We ran harmonic transition-state theory on r2SCAN+rVV10//rev-vdW-DF2 on the reaction Ru(Me-amd)2* + O* → Ru(Me-amd)* + CH3NC(CH3)(O)NCH3* on Ru(0001) (Me-amd: N,N'-dimethylacetamidinate) (remark: the same calculation in rev-vdW-DF2 missed its lab check on barriers; the saddle is only one stage's, and another may be higher; the barrier may be too low, as DFT didn't follow the whole path; DFT didn't follow the whole path) and found that its log10 k_fwd (s⁻¹ per site, unit coverages) at 200 °C is -11.2, its log10 k_fwd (s⁻¹ per site, unit coverages) at 300 °C is -6.8, its log10 k_fwd (s⁻¹ per site, unit coverages) at 400 °C is -3.6 and its log10 of the backward rate constant in site⁻¹ s⁻¹ at 300 °C and unit coverages is 4.4.
When the reaction Mo((CH3)3CN)2(N(CH3)2)2* → Mo((CH3)3CN)2(N(CH3)2)* + N(CH3)2* on Mo(110) precovered with 9.1 O per nm² (1.75 nm² of surface per periodic cell) is calculated with harmonic transition-state theory on optB88-vdW//rev-vdW-DF2 (remark: the same calculation in rev-vdW-DF2 missed its lab check on clean surfaces' barriers; the layer rearranges into a higher form than its reference, and a lower one may exist; the saddle has no imaginary mode on a rigid slab; may be too fast, as any rise to the separated fragments isn't counted), the log10 k_f(200 °C) in s⁻¹ is 11.1, the log10 k_f(300 °C) in s⁻¹ is 11.6 and the log10 k_f(400 °C) in s⁻¹ is 11.9.
We ran harmonic transition-state theory on rev-vdW-DF2 on the reaction Al(N(CH3)2)3Cl* → Al(N(CH3)2)3* + Cl* on Al/Rh-terminated RhAl(110) (remark: this method missed its lab check on barriers) and found that its log10 k_f(200 °C) in s⁻¹ is 4.0, its log10 k_f(300 °C) in s⁻¹ is 5.8, its log10 k_f(400 °C) in s⁻¹ is 7.0 and its log10 of the backward rate constant in site⁻¹ s⁻¹ at 300 °C and unit coverages is 1.8.
We ran harmonic transition-state theory on rev-vdW-DF2 on CO2* -> CO* + O* on RhSi(011) with the MnP structure, Si-terminated, in the b < a < c setting (remark: this method missed its lab check on barriers) and found that its log10 k_f(200 °C) in s⁻¹ is 6.9, its log10 k_f(300 °C) in s⁻¹ is 8.1, its log10 k_f(400 °C) in s⁻¹ is 8.9, its log10 of the backward rate constant in site⁻¹ s⁻¹ at 300 °C and unit coverages is 10.6 and its log₁₀ of the surface reaction probability per collision from the gas phase at 300 °C is -1.7.
We ran harmonic transition-state theory on optB88-vdW//rev-vdW-DF2 on MoO(OH)N* dissociation to MoON* + OH* on β-Mo2N(001) (Mo/N termination) (remark: the same calculation in rev-vdW-DF2 missed its lab check on barriers) and found that its log10 k_f(200 °C) in s⁻¹ is 0.9, its log10 k_f(300 °C) in s⁻¹ is 2.9, its log10 k_f(400 °C) in s⁻¹ is 4.3 and its log10 of the backward rate constant in site⁻¹ s⁻¹ at 300 °C and unit coverages is 9.7.
When the surface reaction CH2OH_ads → CH2_ads + OH_ads over Cu(111) is calculated with harmonic transition-state theory on r2SCAN+rVV10//rev-vdW-DF2 (remark: the same calculation in rev-vdW-DF2 missed its lab check on barriers), the log10 k_f(200 °C) in s⁻¹ is 4.0, the log10 k_f(300 °C) in s⁻¹ is 5.6, the log10 k_f(400 °C) in s⁻¹ is 6.8 and the log10 of the backward rate constant in site⁻¹ s⁻¹ at 300 °C and unit coverages is 1.2.
We ran harmonic transition-state theory on RPBE//rev-vdW-DF2 on the splitting of surface-bound Ta(HCl)NCl3 into surface-bound TaNCl3 and HCl on the nitrogen-terminated (10-11) face of the epsilon phase of TaN (remark: the barrier may be far too high, as the path may not begin at the reactant's lowest pose; no saddle, as the path falls straight to the products; a reactant or product has no intact minimum; further bonds break past the saddle) and found that its log10 k_f(200 °C) in s⁻¹ is 4.6, its log10 k_f(300 °C) in s⁻¹ is 6.1 and its log10 k_f(400 °C) in s⁻¹ is 7.2.
We ran harmonic transition-state theory on optB88-vdW//rev-vdW-DF2 on MoCl5* dissociation to MoCl4* + Cl* over Si-precovered, Si-terminated tetragonal MoSi2(112) (16.9 adatoms/nm²) (1.24 nm² of surface per periodic cell) (remark: the same calculation in rev-vdW-DF2 missed its lab check on clean surfaces' barriers; the surface itself rearranges; the layer rearranges into a lower form than its reference; the layer has a lower arrangement that the search missed; counts from the reactant's rearranged layer; the top may be too high, as its layer is in a higher form than the reactant's; may be too fast, as any rise to the separated fragments isn't counted) and found that its log10 k_f(200 °C) in s⁻¹ is 7.8, its log10 k_f(300 °C) in s⁻¹ is 8.7 and its log10 k_f(400 °C) in s⁻¹ is 9.3.
When the reaction Ir(EtCp)(chd)* → Ir(cyclo[C(CHCH3)CHCHCHCH])(chd)* + H* on Ir(111) (chd: 1,3-cyclohexadiene) is calculated with harmonic transition-state theory on r2SCAN+rVV10//rev-vdW-DF2 (remark: the same calculation in rev-vdW-DF2 missed its lab check on barriers), the log10 k_f(200 °C) in s⁻¹ is 7.9, the log10 k_f(300 °C) in s⁻¹ is 9.0, the log10 k_f(400 °C) in s⁻¹ is 9.8, the log10 of the backward rate constant in site⁻¹ s⁻¹ at 300 °C and unit coverages is -19.7 and the log₁₀ of the surface reaction probability per collision from the gas phase at 300 °C is 0.0.
We ran harmonic transition-state theory on optB88-vdW//rev-vdW-DF2 on the dissociation of adsorbed AlHCl2 into adsorbed AlCl2 and H on the Al/Ni-terminated NiAl(110) surface (remark: the same calculation in rev-vdW-DF2 missed its lab check on barriers) and found that its log10 k_f(200 °C) in s⁻¹ is 12.8, its log10 k_f(300 °C) in s⁻¹ is 12.9, its log10 k_f(400 °C) in s⁻¹ is 12.9, its log10 of the backward rate constant in site⁻¹ s⁻¹ at 300 °C and unit coverages is 11.7 and its log₁₀ of the surface reaction probability per collision from the gas phase at 300 °C is 0.0.
When the reaction TiI2* + H* → TiI* + HI* on Al-terminated γ-TiAl(110) is calculated with harmonic transition-state theory on r2SCAN+rVV10//rev-vdW-DF2 (remark: the same calculation in rev-vdW-DF2 missed its lab check on barriers; the energy of spin polarization is rev-vdW-DF2's; only an estimate, as no saddle converged; the slab's lower magnetic state isn't used), the log10 k_fwd (s⁻¹ per site, unit coverages) at 200 °C is -13.6, the log10 k_fwd (s⁻¹ per site, unit coverages) at 300 °C is -8.6, the log10 k_fwd (s⁻¹ per site, unit coverages) at 400 °C is -5.2 and the log10 of the backward rate constant in site⁻¹ s⁻¹ at 300 °C and unit coverages is 13.1.
We ran harmonic transition-state theory on r2SCAN+rVV10//rev-vdW-DF2 on the reaction CH3CH2CHC* → CH3CHCHC* + H* on Si-terminated CoSi2(111) (remark: the same calculation in rev-vdW-DF2 missed its lab check on barriers) and found that its log10 k_f(200 °C) in s⁻¹ is 3.9, its log10 k_f(300 °C) in s⁻¹ is 5.4, its log10 k_f(400 °C) in s⁻¹ is 6.5 and its log10 of the backward rate constant in site⁻¹ s⁻¹ at 300 °C and unit coverages is 4.3.